DFT results

Ti(0001) at a terrace loading of 7.6 F/nm², etch step *TiF + *F → TiF2(g) (the Ti is an adatom, and takes F from the terrace), 1.19 nm² supercell by transition-state theory on rev-vdW-DF2//r2SCAN+rVV10 (remark: not checked against measurements; its electronic state is in doubt; r2SCAN+rVV10's magnetism here may be an artefact; the initial surface has a lower form; the products lie above the transition state) => log10 of the rate constant of the barrier-crossing step at 25 °C, with k in s⁻¹ 5.9, log10 of the rate constant of the barrier-crossing step at 250 °C, with k in s⁻¹ 9.0, log10 of the rate constant of the barrier-crossing step at 600 °C, with k in s⁻¹ 10.7
wurtzite AlN (P6₃mc), P substituting for Al, charge state +2, free-carrier scattering neglected, defect concentration 1 × 10²⁰ cm⁻³ by PBEsol (partly with r2SCAN force constants) + T-matrix and Boltzmann transport (remark: the same calculation in r2SCAN missed its lab check on dopants that give free carriers) => mean phonon-defect scattering rate τ⁻¹ at 2 THz from the mass perturbation VM alone 0.0030 ns⁻¹, mean phonon-defect scattering rate τ⁻¹ at 3 THz from the mass perturbation VM alone 0.016 ns⁻¹, mean phonon-defect scattering rate τ⁻¹ at 4 THz from the mass perturbation VM alone 0.057 ns⁻¹, mean phonon-defect scattering rate τ⁻¹ at 6 THz from the mass perturbation VM alone 0.50 ns⁻¹, mean phonon-defect scattering rate τ⁻¹ at 8 THz from the mass perturbation VM alone 2.2 ns⁻¹, mean phonon-defect scattering rate τ⁻¹ at 12 THz from the mass perturbation VM alone 2.6 ns⁻¹
β-Si3N4 (P63/m), Si on N's site next to a vacancy of N, charge +1, spin 1/2, on the N site with 3 Si at a mean 1.73 Å and the N site with 3 Si at a mean 1.74 Å, about C1 symmetry by DD-PBE0 on HSE06 geometries => total spin-up minus spin-down population of the N atoms 0.29 electrons, total spin-up minus spin-down population of the Si atoms 0.71 electrons
amorphous Al₂O₃ with 7.2 OH/nm², reaction O-H* + HfCl4 → O-HfCl3* + HCl at a full inhibitor layer of acetylacetone (enol) (bound by Hacac + OH* → C5H7O2* + H2O; 3.6 per nm²), surface cell area 1.11 nm² by optB88-vdW//r2SCAN+rVV10 (remark: not checked against measurements; one patch of a glass that a learned potential made; the slab has a lower form) => energy of the transition state with respect to the separated reactants 0.64 eV, Ea from the adsorbed state 2.33 eV, transition-state destabilization by the inhibitor (positive if raised), inhibited minus uninhibited surface at their respective best sites 2.16 eV, ΔEr for forming the adsorbed products from the non-interacting reactants 0.44 eV, reaction energy from the separated reactants to the separated products 0.31 eV
single gas-phase pair of neutral He and Ba atoms, lowest electronic state found, classical scattering, repulsive part of the potential, vs. center-of-mass energy by scalar-relativistic CCSD(T) (remark: not checked against measurements) => transport cross section at 100 eV 2.05 Å², transport cross section at 300 eV 1.01 Å², transport cross section at 1000 eV 0.395 Å², transport cross section at 3000 eV 0.148 Å²
interstitial H in amorphous In-Zn oxide (In:Zn = 1:5), charge -1, as a hydroxyl whose O is bonded to Zn at 1.97 Å, Zn at 2.13 Å, In at 2.30 Å, with the next O 1.64 Å from H by r2SCAN (remark: a learned potential made the glass; this method's wavenumbers just missed their lab check) => harmonic ν(O-H) 2886 1/cm, bond length d(O-H) 1.006 Å, Bader atomic charge of H 0.60 e
c-Si, Au substitutional next to a N substitutional, charge +1, spin 1/2, about C1 symmetry, nucleus: Si with 3 Si at 2.33 to 2.36 Å and 1 Au at 2.42 Å, with the most spin by PBEsol on HSE06 geometries => spin density integrated over the atom's Voronoi cell 0.149 electrons
α-cristobalite SiO₂(101) surface with a single-silanol density of 4.9 nm⁻², reaction O-SiMe3* + H → O-SiMe2* + CH4 (ligand's removal by a hydrogen atom; following O-H* + SiMe3(NMe2) → O-SiMe3* + HNMe2; the grafted Si is bonded to one O of the surface), 1.63 nm² supercell by r2SCAN+rVV10 (remark: not checked against measurements; a lower path may exist) => activation barrier from the adsorbed state 0.84 eV, ETS − E(separated reactants) 0.83 eV, reverse barrier height with respect to the products in their adsorbed state 1.65 eV